Calculated properties

Calculations on RbGaSb4 (Pnma) (temperature: 300, bands: hse06, carriers: holes, doping: 19) with AMSET without the carriers' screening of phonons (r2SCAN's bands fitted to HSE06's, with spin-orbit coupling) yield a S (AMSET, p = 10¹⁹ cm⁻³, T = 300 K) of 246 uV/K, an AMSET-calculated p-type power factor maximized over carrier concentration at 300 K of 7.0 μW/(cm K²), a p-type PF_max (AMSET, best axis, 300 K) of 10.4 μW/(cm K²), a thermoelectric power factor (PF) anisotropy ratio, best/worst axis, with hole doping optimized for the best axis (AMSET, T = 300 K) of 4.8 and a peak p-type ZT at 300 K with an assumed lattice thermal conductivity of 0.19. With AMSET in r2SCAN with spin-orbit coupling, we obtain for chalcopyrite copper gallium telluride (I-42d, No. 122) (temperature: 300, carriers: holes, doping: 19) a S (AMSET, p = 10¹⁹ cm⁻³, T = 300 K) of 244 uV/K. With AMSET without the carriers' screening of phonons (r2SCAN's bands fitted to HSE06's, with spin-orbit coupling), we obtain for TaAu3Te4 (P-43m, No. 215) (temperature: 300, bands: hse06, carriers: holes, doping: 19) a S (AMSET, p = 10¹⁹ cm⁻³, T = 300 K) of 227 uV/K, an AMSET-calculated p-type power factor maximized over carrier concentration at 300 K of 15.0 μW/(cm K²), a p-type PF_max (AMSET, best axis, 300 K) of 15.0 μW/(cm K²), a thermoelectric power factor (PF) anisotropy ratio, best/worst axis, with hole doping optimized for the best axis (AMSET, T = 300 K) of 1.0 and a peak p-type ZT at 300 K with an assumed lattice thermal conductivity of 0.36. Calculations on SnPd3Cs2Se6 (R-3m, No. 166) (temperature: 300, bands: hse06, carriers: holes, doping: 19) with AMSET without the carriers' screening of phonons (r2SCAN's bands fitted to HSE06's, with spin-orbit coupling) yield a S (AMSET, p = 10¹⁹ cm⁻³, T = 300 K) of 365 uV/K, an AMSET-calculated p-type power factor maximized over carrier concentration at 300 K of 5.2 μW/(cm K²), a p-type PF_max (AMSET, best axis, 300 K) of 6.9 μW/(cm K²), a thermoelectric power factor (PF) anisotropy ratio, best/worst axis, with hole doping optimized for the best axis (AMSET, T = 300 K) of 4.0 and a peak p-type ZT at 300 K with an assumed lattice thermal conductivity of 0.14. With AMSET without the carriers' screening of phonons (r2SCAN's bands fitted to HSE06's, with spin-orbit coupling), we obtain for CdSb2 (Pna2_1, No. 33) a S (AMSET, p = 10¹⁹ cm⁻³, T = 300 K) of 278 uV/K and an inverse hole lifetime due to polar phonons in the impurity-free crystal at 300 K of 16.6 per ps. Calculations on HgP2 (Pna2_1, No. 33) (temperature: 300, bands: hse06, carriers: holes, doping: 19) with AMSET without the carriers' screening of phonons (r2SCAN's bands fitted to HSE06's, with spin-orbit coupling) yield a S (AMSET, p = 10¹⁹ cm⁻³, T = 300 K) of 309 uV/K, an AMSET-calculated p-type power factor maximized over carrier concentration at 300 K of 15.7 μW/(cm K²), a p-type PF_max (AMSET, best axis, 300 K) of 19.5 μW/(cm K²), a thermoelectric power factor (PF) anisotropy ratio, best/worst axis, with hole doping optimized for the best axis (AMSET, T = 300 K) of 1.7 and a peak p-type ZT at 300 K with an assumed lattice thermal conductivity of 0.34. With AMSET without the carriers' screening of phonons (r2SCAN's bands fitted to HSE06's, with spin-orbit coupling), we obtain for 2H-TaLiSe2 (temperature: 300, bands: hse06, carriers: holes, doping: 19) a S (AMSET, p = 10¹⁹ cm⁻³, T = 300 K) of 219 uV/K, an AMSET-calculated p-type power factor maximized over carrier concentration at 300 K of 15.7 μW/(cm K²), a p-type PF_max (AMSET, best axis, 300 K) of 24.8 μW/(cm K²), a thermoelectric power factor (PF) anisotropy ratio, best/worst axis, with hole doping optimized for the best axis (AMSET, T = 300 K) of 2.8 and a peak p-type ZT at 300 K with an assumed lattice thermal conductivity of 0.22. With AMSET without the carriers' screening of phonons (r2SCAN's bands fitted to HSE06's, with spin-orbit coupling), we obtain for RuInGa2 (P21/c) (temperature: 300, bands: hse06, carriers: holes, doping: 19) a S (AMSET, p = 10¹⁹ cm⁻³, T = 300 K) of 271 uV/K, an AMSET-calculated p-type power factor maximized over carrier concentration at 300 K of 26.4 μW/(cm K²), a p-type PF_max (AMSET, best axis, 300 K) of 40.3 μW/(cm K²), a thermoelectric power factor (PF) anisotropy ratio, best/worst axis, with hole doping optimized for the best axis (AMSET, T = 300 K) of 2.6 and a peak p-type ZT at 300 K with an assumed lattice thermal conductivity of 0.57. Calculations on BiAu3Y3Sb3 (R3c, No. 161) (temperature: 300, bands: hse06, carriers: holes, doping: 19) with AMSET without the carriers' screening of phonons (r2SCAN's bands fitted to HSE06's, with spin-orbit coupling) yield a S (AMSET, p = 10¹⁹ cm⁻³, T = 300 K) of 450 uV/K, an AMSET-calculated p-type power factor maximized over carrier concentration at 300 K of 52.3 μW/(cm K²), a p-type PF_max (AMSET, best axis, 300 K) of 59.8 μW/(cm K²), a thermoelectric power factor (PF) anisotropy ratio, best/worst axis, with hole doping optimized for the best axis (AMSET, T = 300 K) of 1.2 and a peak p-type ZT at 300 K with an assumed lattice thermal conductivity of 0.88. With AMSET without the carriers' screening of phonons (r2SCAN's bands fitted to HSE06's, with spin-orbit coupling), we obtain for alpha-germanium telluride (R3m, No. 160) a S (AMSET, p = 10¹⁹ cm⁻³, T = 300 K) of 244 uV/K and an inverse hole lifetime due to polar phonons in the impurity-free crystal at 300 K of 15.1 per ps. With AMSET without the carriers' screening of phonons (r2SCAN's bands fitted to HSE06's, with spin-orbit coupling), we obtain for SnS (P213) (temperature: 300, bands: hse06, carriers: holes, doping: 19) a S (AMSET, p = 10¹⁹ cm⁻³, T = 300 K) of 352 uV/K, an AMSET-calculated p-type power factor maximized over carrier concentration at 300 K of 11.8 μW/(cm K²), a p-type PF_max (AMSET, best axis, 300 K) of 11.8 μW/(cm K²), a thermoelectric power factor (PF) anisotropy ratio, best/worst axis, with hole doping optimized for the best axis (AMSET, T = 300 K) of 1.0 and a peak p-type ZT at 300 K with an assumed lattice thermal conductivity of 0.29. Calculations on SnCu2BaTe4 (Ama2, No. 40) (temperature: 300, bands: hse06, carriers: holes, doping: 19) with AMSET without the carriers' screening of phonons (r2SCAN's bands fitted to HSE06's, with spin-orbit coupling) yield a S (AMSET, p = 10¹⁹ cm⁻³, T = 300 K) of 263 uV/K, an AMSET-calculated p-type power factor maximized over carrier concentration at 300 K of 10.3 μW/(cm K²), a p-type PF_max (AMSET, best axis, 300 K) of 12.6 μW/(cm K²), a thermoelectric power factor (PF) anisotropy ratio, best/worst axis, with hole doping optimized for the best axis (AMSET, T = 300 K) of 1.4 and a peak p-type ZT at 300 K with an assumed lattice thermal conductivity of 0.22. Calculations on SnMgAg2Se4 (Pc, No. 7) (temperature: 300, bands: hse06, carriers: holes, doping: 19) with AMSET without the carriers' screening of phonons (r2SCAN's bands fitted to HSE06's, with spin-orbit coupling) yield a S (AMSET, p = 10¹⁹ cm⁻³, T = 300 K) of 308 uV/K, an AMSET-calculated p-type power factor maximized over carrier concentration at 300 K of 5.1 μW/(cm K²), a p-type PF_max (AMSET, best axis, 300 K) of 5.4 μW/(cm K²), a thermoelectric power factor (PF) anisotropy ratio, best/worst axis, with hole doping optimized for the best axis (AMSET, T = 300 K) of 1.1 and a peak p-type ZT at 300 K with an assumed lattice thermal conductivity of 0.13. With AMSET without the carriers' screening of phonons (r2SCAN's bands fitted to HSE06's, with spin-orbit coupling), we obtain for Ba2PI (R-3m, No. 166) (temperature: 300, bands: hse06, carriers: holes, doping: 19) a S (AMSET, p = 10¹⁹ cm⁻³, T = 300 K) of 473 uV/K, an AMSET-calculated p-type power factor maximized over carrier concentration at 300 K of 1.4 μW/(cm K²), a p-type PF_max (AMSET, best axis, 300 K) of 1.7 μW/(cm K²), a thermoelectric power factor (PF) anisotropy ratio, best/worst axis, with hole doping optimized for the best axis (AMSET, T = 300 K) of 2.3 and a peak p-type ZT at 300 K with an assumed lattice thermal conductivity of 0.04. Calculations on CoTaSi (F-43m, No. 216) (temperature: 300, bands: hse06, carriers: holes, doping: 19) with AMSET without the carriers' screening of phonons (r2SCAN's bands fitted to HSE06's, with spin-orbit coupling) yield a S (AMSET, p = 10¹⁹ cm⁻³, T = 300 K) of 317 uV/K, an AMSET-calculated p-type power factor maximized over carrier concentration at 300 K of 42.0 μW/(cm K²), a p-type PF_max (AMSET, best axis, 300 K) of 42.0 μW/(cm K²), a thermoelectric power factor (PF) anisotropy ratio, best/worst axis, with hole doping optimized for the best axis (AMSET, T = 300 K) of 1.0 and a peak p-type ZT at 300 K with an assumed lattice thermal conductivity of 0.64. Calculations on CdAg2P8 (P2_1/c, No. 14) (temperature: 300, bands: hse06, carriers: holes, doping: 19) with AMSET without the carriers' screening of phonons (r2SCAN's bands fitted to HSE06's, with spin-orbit coupling) yield a S (AMSET, p = 10¹⁹ cm⁻³, T = 300 K) of 190 uV/K, an AMSET-calculated p-type power factor maximized over carrier concentration at 300 K of 5.8 μW/(cm K²), a p-type PF_max (AMSET, best axis, 300 K) of 8.7 μW/(cm K²), a thermoelectric power factor (PF) anisotropy ratio, best/worst axis, with hole doping optimized for the best axis (AMSET, T = 300 K) of 3.6 and a peak p-type ZT at 300 K with an assumed lattice thermal conductivity of 0.15. With AMSET without the carriers' screening of phonons (r2SCAN's bands fitted to HSE06's, with spin-orbit coupling), we obtain for CdCu2P8 (P2_1/c, No. 14) (temperature: 300, bands: hse06, carriers: holes, doping: 19) a S (AMSET, p = 10¹⁹ cm⁻³, T = 300 K) of 273 uV/K, an AMSET-calculated p-type power factor maximized over carrier concentration at 300 K of 12.9 μW/(cm K²), a p-type PF_max (AMSET, best axis, 300 K) of 17.9 μW/(cm K²), a thermoelectric power factor (PF) anisotropy ratio, best/worst axis, with hole doping optimized for the best axis (AMSET, T = 300 K) of 2.2 and a peak p-type ZT at 300 K with an assumed lattice thermal conductivity of 0.26. Calculations on GaP (P42/mnm) (temperature: 300, bands: hse06, carriers: holes, doping: 19) with AMSET (r2SCAN's bands fitted to HSE06's, with spin-orbit coupling) yield a S (AMSET, p = 10¹⁹ cm⁻³, T = 300 K) of 307 uV/K, an AMSET-calculated p-type power factor maximized over carrier concentration at 300 K of 22.2 μW/(cm K²), a p-type PF_max (AMSET, best axis, 300 K) of 24.6 μW/(cm K²), a thermoelectric power factor (PF) anisotropy ratio, best/worst axis, with hole doping optimized for the best axis (AMSET, T = 300 K) of 1.4 and a peak p-type ZT at 300 K with an assumed lattice thermal conductivity of 0.43. With AMSET (r2SCAN's bands fitted to HSE06's, with spin-orbit coupling), we obtain for galena (lead sulfide) (Fm-3m, No. 225) (temperature: 300, bands: hse06, carriers: holes, doping: 19) a S (AMSET, p = 10¹⁹ cm⁻³, T = 300 K) of 115 uV/K, an AMSET-calculated p-type power factor maximized over carrier concentration at 300 K of 20.0 μW/(cm K²), a p-type PF_max (AMSET, best axis, 300 K) of 20.0 μW/(cm K²), a thermoelectric power factor (PF) anisotropy ratio, best/worst axis, with hole doping optimized for the best axis (AMSET, T = 300 K) of 1.0 and a peak p-type ZT at 300 K with an assumed lattice thermal conductivity of 0.38. With AMSET without the carriers' screening of phonons (r2SCAN's bands fitted to HSE06's, with spin-orbit coupling), we obtain for Ag2MgSnTe4 (I-4) (temperature: 300, bands: hse06, carriers: holes, doping: 19) a S (AMSET, p = 10¹⁹ cm⁻³, T = 300 K) of 271 uV/K, an AMSET-calculated p-type power factor maximized over carrier concentration at 300 K of 10.5 μW/(cm K²), a p-type PF_max (AMSET, best axis, 300 K) of 10.7 μW/(cm K²), a thermoelectric power factor (PF) anisotropy ratio, best/worst axis, with hole doping optimized for the best axis (AMSET, T = 300 K) of 1.1 and a peak p-type ZT at 300 K with an assumed lattice thermal conductivity of 0.24. Calculations on CuBiTe2 (P3m1, No. 156) (temperature: 300, bands: hse06, carriers: holes, doping: 19) with AMSET without the carriers' screening of phonons (r2SCAN's bands fitted to HSE06's, with spin-orbit coupling) yield a S (AMSET, p = 10¹⁹ cm⁻³, T = 300 K) of 279 uV/K, an AMSET-calculated p-type power factor maximized over carrier concentration at 300 K of 35.6 μW/(cm K²), a p-type PF_max (AMSET, best axis, 300 K) of 47.5 μW/(cm K²), a thermoelectric power factor (PF) anisotropy ratio, best/worst axis, with hole doping optimized for the best axis (AMSET, T = 300 K) of 4.0 and a peak p-type ZT at 300 K with an assumed lattice thermal conductivity of 0.62.